With hybrid DFT (HSE06), we obtain for the (B_Ga + V_Ga) complex in wurtzite gallium nitride (charge -1, spin 1, about C1 symmetry, nucleus: Ga with 4 N at 1.92 to 1.95 Å, 3.98 Å from the atom with the most spin) (remark: the isotropic part lacks core polarization) a ⁶⁹Ga A-tensor eigenvalue of least magnitude of -45.1 MHz, a ⁶⁹Ga principal hyperfine coupling constant (second largest in magnitude) of -49.2 MHz and a ⁶⁹Ga A-tensor eigenvalue of largest magnitude of -50.7 MHz.